{"formula": "alpha-CaB2H8", "sg": "Fddd", "case": "neutral B-site vacancy (V_B), 44-atom simulation cell", "xc": "AM05", "net spin moment of the cell [μB]": 1, "largest spin moment on one atom [μB]": 0.124}
{"formula": "TaOCl2Br", "sg": "C2/m", "case": "substitutional Te on the Cl site (Te_Cl) (2-fold site), substitution level 1/12", "xc": "optPBE-vdW", "net spin moment of the cell [μB]": 1.002, "largest spin moment on one atom [μB]": 0.465}
{"formula": "Ra2MgSb2", "sg": "Ibam", "case": "substitutional Sn on the Sb site (Sn_Sb), substitution level 1/12", "xc": "r²SCAN+rVV10", "net spin moment of the cell [μB]": 1, "largest spin moment on one atom [μB]": 0.278}
{"formula": "BaZrO3", "sg": "I4/mcm", "case": "Ir substituting for Zr, 1 in 6", "xc": "r²SCAN+rVV10", "net spin moment of the cell [μB]": 1, "largest spin moment on one atom [μB]": 0.533}